formula	space group	case	functional	remark	result
Nb2N	P-31m	Cu impurity, rich limits from the elemental reference phases or the onset of spontaneous vacancy formation, neglecting secondary compound phases	optB86b-vdW on r2SCAN geometries	not checked against measurements	equilibrium interstitial diffusion activation energy Q in the Nb-rich limit, measured from its lowest-energy site 2.70 eV; equilibrium interstitial diffusion activation energy Q in the N-rich limit, measured from its lowest-energy site 4.28 eV
gas-phase reaction CH3CH2OH + SiH(OSiH3)3 → H2 + Si(OSiH3)3(OCH2CH3)	-	second reactant: a molecular model of a hydride; surface modeled: silica	r2SCAN-D4//ωB97X-D3(BJ)	not checked against measurements	enthalpy of reaction at 298 K -120.0 kJ/mol
Ag-doped stepped Rh(211) (one substitutional dopant in the top plane)	-	-	BEEF-vdW on rescaled rev-vdW-DF2 geometries	the same calculation in rev-vdW-DF2 missed its lab check on pure metals	reaction energy ΔE for host + Ag(s) → Ag-substituted host + Rh(s) -0.39 eV; seg. energy (ref. like site at depth 4.5 Å, negative favors this site) -1.54 eV
bare TiO2 anatase (101) surface	-	O atom (bonded to Mo) of intact adsorbed MoO2Cl2, at a coverage of 0.86/nm²	PBEsol ΔSCF on r2SCAN+rVV10 geometries	not checked against measurements; partly dissociated, with a bond stretched by over 18%	O 1s core-level shift with respect to Mo-bound O in gaseous MoO2Cl2 -1.79 eV
AlTi2C	P63/mmc	copper diffusion via vacancies, substitutional on the Al site, paired with V_Al	optB86b-vdW on r2SCAN geometries	not checked against measurements; activation energies built on it missed their lab check	in-plane migration barrier, (001) plane 0.85 eV; E_saddle,max (solute hops) − E_min (solute–vacancy pair) 0.33 eV
clean (100) surface of TiN	-	reaction [C2H5O]* + MoOCl4 → Cl* + [C2H5O]MoOCl3 at a full inhibitor layer of ethanol (bound by EtOH → C2H5O* + ½ H2; 6.7 per nm²), 1.78 nm² supercell	r2SCAN+rVV10	not checked against measurements; from a constrained structure, not a true saddle; the adsorbed precursor is ionized, so this holds only at about one per cell	activation barrier from the adsorbed state 1.89 eV
NiSi2	Fm-3m	freestanding 0.31 nm thick membrane with (111) surface orientation, made, 3-atomic-layer slab, both surfaces Si-terminated, unrelaxed spacing of 0.78 Å to the subsurface Ni layer, T = 300 K, transport along [1-21]	PBEsol on rescaled r2SCAN geometries	not checked against measurements	ballistic conductance normalised to width 4.18 G₀/nm; Sharvin conductance per unit area 1.04 ×10¹⁵ S/m²; ballistic conductance per unit area normalised by its bulk value 1.71; electrical conductivity normalized to the bulk value for the same constant relaxation time 1.72
gaseous Rh(CO)(CNMe)	-	name: carbonyl(methyl isocyanide)rhodium	binary-encounter-Bethe (BEB) theory on Hartree-Fock orbitals with an ωB97M-V threshold	not checked against measurements; Hartree-Fock's electronic state may differ from DFT's	total electron-impact ionization cross section at 8 eV 0.165 Å²; total electron-impact ionization cross section at 10 eV 0.677 Å²; total electron-impact ionization cross section at 12 eV 1.51 Å²; total electron-impact ionization cross section at 15 eV 2.87 Å²; total electron-impact ionization cross section at 20 eV 5.49 Å²; total electron-impact ionization cross section at 30 eV 9.78 Å²
RhH(PF3)2* → RhH(PF3)* + PF3* reaction on silicon-terminated MnP-type RhSi(011) (axes b < a < c)	-	-	optB88-vdW//rev-vdW-DF2	the same calculation in rev-vdW-DF2 missed its lab check	activation energy from the adsorbed reactant 1.25 eV
AlCp adsorbed on Al/Ir-terminated IrAl(110)	-	-	rev-vdW-DF2	this method missed its lab check on binding energies	adsorption free energy in the harmonic approximation at 200 °C and 10 Pa -2.08 eV; adsorption free energy in the harmonic approximation at 300 °C and 10 Pa -1.84 eV; adsorption free energy in the harmonic approximation at 400 °C and 10 Pa -1.59 eV
process MoO2Cl2(OH2)(g) + e⁻ → MoOCl2(OH2)(g) + O⁺(g) + 2e⁻	-	-	r2SCAN-D4//ωB97X-D3(BJ)	not checked against measurements	minimum energy thermochemically required for the reaction at 0 K 19.67 eV
wurtzite-type GaN with gadolinium substituted on 33.3% of the cation sites	-	(0001) film, +3% biaxial strain, one Ga32Gd16N48 SQS, single-domain	DFT-PBEsol	not checked against measurements	elastic stiffness coefficient c11 (Voigt notation) 197 GPa; elastic stiffness coefficient c12 (Voigt notation) 99 GPa; elastic stiffness coefficient c13 (Voigt notation) 98 GPa; elastic stiffness coefficient c33 (Voigt notation) 192 GPa; elastic stiffness coefficient c44 (Voigt notation) 67 GPa
otherwise clean GaN(10-10) surface	-	reaction Al(CH3)3(g) + NH2* → NH(Al(CH3)2)* + CH4(g) (exchange with a surface group; the two bonds swap partners) at a surface Ga atom, adjacent N-H group, surface supercell of 1.32 nm²	r2SCAN+rVV10	not checked against measurements	activation energy from the adsorbed state 1.75 eV; transition state energy with respect to the isolated reactants -0.59 eV; backward barrier from the adsorbed products 1.41 eV
bare W(110)	-	HfCl4 adsorbed, 1.13 nm² cell	r2SCAN+rVV10	-	adsorption energy of the intact molecule, negative when bound -3.09 eV
otherwise H-covered Ge(110)	-	reaction GeCl4(g) → GeCl3* + Cl* (dissociative adsorption) at two bonded surface atoms (bare Ge and bare Ge), 1.36 nm² cell	HSE06-D3(BJ)//r2SCAN+rVV10	r2SCAN+rVV10 missed its lab check on barriers	activation energy from the adsorbed state 0.29 eV; transition state energy with respect to the isolated reactants -0.27 eV; reverse barrier 2.20 eV; ΔE‡_overall, largest rise from any state to a subsequent one 0.29 eV
non-crystalline Si3N4 functionalized with NH2 at 4.3 groups/nm² and NH at 4.3 groups/nm²	-	Br atom (in Br3Hf; bonded to Hf; accepting an H bond from N; one of 2 alike) of reacted HfBr4 (split into Br3Hf (on N) and Br (on Si)), at a coverage of 0.86/nm²	PBEsol ΔSCF on r2SCAN+rVV10 geometries	its lab check passed, but had no case like this; one small patch, and a learned potential made the glass; the surface is metastable, as it has a lower form; other products may be lower	E_B(Br 3d5/2) (adsorbate-free surface E_vac = 0, calibrated to one experimental line) 73.39 eV
NH3 on CH3-terminated Si(111), all top-layer Si dangling bonds capped by CH3	-	not dissociated, surface concentration 0.87E14 cm-2	RPBE-D3//r2SCAN+rVV10	not checked against measurements	E_ads (negative for stable adsorption) -0.13 eV
an isolated pair of neutral Ga and Rb atoms	-	lowest electronic state found, head-on collision, by centre-of-mass energy	scalar-relativistic LDA	not checked against measurements	r_min(E = 1 eV) 2.241 Å; r_min(E = 3 eV) 2.000 Å; r_min(E = 10 eV) 1.674 Å; r_min(E = 30 eV) 1.376 Å; r_min(E = 100 eV) 1.068 Å; r_min(E = 300 eV) 0.821 Å
reaction Co(CO)3(NO)(g) + 2 SiH3N(CH3)2(g) → CoSi2(s) + 2 CH3NCH2(g) + 3 CO(g) + 4 H2(g) + NO(g)	-	-	ωB97M(2) with measured sublimation enthalpies and rev-vdW-DF2's formation energy of the solid	the same calculation in ωB97M-V missed its lab check	ΔH_rxn(298 K) 5.33 eV
bare Mo(110)	-	reaction [O]* + MoO2Cl2 → Cl* + [O]MoO2Cl* at a full inhibitor layer of pivalic acid (bound by tBuCOOH → C5H9O* + O* + ½ H2; 2.6 per nm²), 1.54 nm² cell	r2SCAN+rVV10	not checked against measurements	ΔE_r for forming the adsorbed products from the non-interacting reactants -1.38 eV; ΔE_r for non-interacting reactants going to non-interacting products 3.02 eV
pristine α-Al2O3(0001)	-	surface Al atom (bonded to 3 O, and to Cl of the adsorbate; 0.6 Å above the adsorbate-free surface's top heavy atom) beside reacted HCl (split into Cl (on Al) and H (on O)), at a coverage of 0.73/nm²	PBEsol ΔSCF on r2SCAN+rVV10 geometries	its lab check passed, but had no case like this; its calibration, in a metal, may not carry over; other products may be lower	E_B(Al 2p3/2) (adsorbate-free surface E_vac = 0, calibrated to one experimental line) 78.57 eV
amorphous SiO2 with 4.1 Si-CH3 groups/nm²	-	reaction SiMe3(NMe2) → SiMe3* + NMe2* (opening one of the surface's Si-O bonds; SiMe3(NMe2) = (dimethylamino)trimethylsilane), cell footprint 1.45 nm², gas pressure set to 10 Pa	transition-state theory on r2SCAN+rVV10	this method missed its lab check on sticking probabilities; a higher saddle may lie on the way; an unconfirmed saddle; may include the release of crowding strain; one patch of a glass that a learned potential made; the slab may have a lower form; with estimated vibrations	Arrhenius E_a of the reaction from the adsorbed state at 250 °C 1.58 eV; log10(ν / s⁻¹) of the reaction out of the adsorbed state at 250 °C 10.9; base-10 logarithm of the unimolecular rate constant from the adsorbed state in s⁻¹ at 250 °C -4.3; log10(k_rev/s⁻¹) at 250 °C 12.2; log10 of the site-normalized forward reaction rate in s⁻¹ at 250 °C, treating the reaction as irreversible -12.4
Si•(O₂Si) dangling bond near the Si(001)/SiO2 boundary in interface model 2	-	0.9 Å into the amorphous SiO2 from interface 1, total charge 0, reaction: Si• + HCl → Si-Cl + H	DFT-r2SCAN	one path at one site in one model; a route with other bond changes is lower; only H's modes are counted; not checked against measurements	ZPE correction to the forward barrier (H) -0.177 eV; ΔE_ZPE‡ (forward, D) -0.125 eV; ΔZPE‡_rev (H) 0.014 eV; ΔE_ZPE,rev (D) 0.010 eV; ZPE(final state) − ZPE(initial state), H isotope -0.190 eV; ZPE correction to the reaction energy (D) -0.135 eV
acac(ads) → CH3CCHC(CH3)O(ads) + O(ads) on NiAl(110) with mixed Al/Ni termination	-	acac: acetylacetonate	r2SCAN+rVV10//rev-vdW-DF2	not checked against measurements	reaction energy with each species adsorbed separately -0.24 eV
amorphous In-Ga-Zn-O (In:Ga:Zn = 5:1:3)	-	O atom (bonded to 2 In and 1 Zn at 1.90 to 2.14 Å), defect-free quenched configuration #4	DFT-r2SCAN	such values missed their lab check; a learned potential made the glass	nuclear quadrupole coupling constant C_Q of ¹⁷O 4.42 MHz; quadrupolar asymmetry parameter η_Q 0.66
amorphous Si3N4 bearing 4.3 NH2 and 4.3 NH nm⁻² compared with amorphous SiO2 bearing 4.1 OH nm⁻²	-	initial uptake of HfCl4 after the inhibitor acetylacetone (enol) (100 Pa; a layer with a one-molecule gap in each cell wherever it stays), p_precursor = 10 Pa	transition-state theory on optB88-vdW//r2SCAN+rVV10 (no better than guessing on published processes)	r2SCAN+rVV10 missed its lab check on sticking probabilities; first steps on ideal surfaces, not a film's selectivity; one patch of a glass that a learned potential made; the limits are for a further step that takes 1 s or no time; the slab has a lower form; this approach missed its lab check on selectivity; uptake on Si3N4 may be too high	lower bound of log10 of the Si3N4-to-SiO2 uptake-rate ratio at 150 °C -8.6; lower bound of log10 of the Si3N4-to-SiO2 uptake-rate ratio at 250 °C -7.3; upper end of the estimated range of log10 of the Si3N4-to-SiO2 uptake rate ratio at 150 °C 0.0; upper end of the estimated range of log10 of the Si3N4-to-SiO2 uptake rate ratio at 250 °C 0.0
wurtzite ZnO(0001) capacitor with short-circuited Au(111) electrodes	-	8-cation-plane slab, fcc Au epitaxially strained to the slab, atomically abrupt contacts, no domain walls	r2SCAN+rVV10	not checked against measurements	principal strain ε_min of the electrode constrained to the film lattice (negative if compressive) -3.9 %; principal strain ε_max of the electrode constrained to the film lattice (negative if compressive) -3.9 %
Ti-substituted Pca2₁ HfO2, 6.25% of cation sites	-	ε_biax = -2%, (111) film, one Hf30Ti2O64 SQS, monodomain, axes: 1 long, 3 along P (P = 0 in fluorite)	DFT-PBEsol	not checked against measurements	piezoelectric charge constant d33,f of a clamped film, perpendicular to the film plane -1.94 pm/V
gas-phase reaction Sn(dmamp)2 + HF → SnF(dmamp) + Hdmamp	-	dmamp: 1-dimethylamino-2-methyl-2-propoxo	ωB97M-V//PBE0-D3(BJ)	not checked against measurements	reaction enthalpy at 298 K -19.1 kJ/mol; reaction Gibbs energy, Δ_rG, at T = 298 K and p = 1 bar -38 kJ/mol; reaction Gibbs energy, Δ_rG, at T = 500 K and p = 1 bar -53 kJ/mol; reaction Gibbs energy, Δ_rG, at T = 700 K and p = 1 bar -66 kJ/mol
clean (110) surface of tungsten in comparison with amorphous SiO2 bearing 4.1 OH per square nanometer	-	initial uptake of (cyclopentadienyl)trimethoxohafnium after the inhibitor (dimethylamino)trimethylsilane (100 Pa; a layer with a one-molecule gap in each cell wherever it stays), p_precursor = 10 Pa	transition-state theory on r2SCAN+rVV10 (no better than guessing on published processes)	this method missed its lab check on sticking probabilities; first steps on ideal surfaces, not a film's selectivity; one patch of a glass that a learned potential made; the slab has a lower form; this approach missed its lab check on selectivity; uptake on SiO2 is rough; uptake on W(110) may be too high	log10(R_W(110)/R_SiO2) for uptake at 150 °C 1.6; log10(R_W(110)/R_SiO2) for uptake at 250 °C 3.0
4H-SiC	P63mc	Be_C defect, k configuration on the C sublattice, M(q = 0) = 2 μ_B, M(q = -1) = 1 μ_B	DFT-r2SCAN	the same atoms are lower as another defect; the spin is unsure; such values missed their lab check	FWHM at 0 K of the luminescence from electron capture by a centre of charge 0 0.38 eV; emission FWHM at 0 K for hole capture in charge state -1 0.38 eV
polar orthorhombic (Pca21) Hf0.5Zr0.5O2 with Sb on 6.25% of the cation sites and compensating vacancies on 1.56% of the O sites	-	stress-free, one quasi-random Hf15Zr15Sb2O63 cell, single domain, axis 1 the long one and 3 along the polarization as counted from fluorite	DFT-HSE06	not checked against measurements	elastic stiffness coefficient c44 (Voigt notation) 89 GPa; elastic stiffness coefficient c55 (Voigt notation) 80 GPa; elastic stiffness coefficient c66 (Voigt notation) 114 GPa